DFT results

compound	space group	method	softest optical mode frequency at q = 0 (negative if unstable) [1/cm]
AgCu3Pd2Sn2	R3m, rhombohedral	MACE-MPA-0 (machine-learned potential)	48.89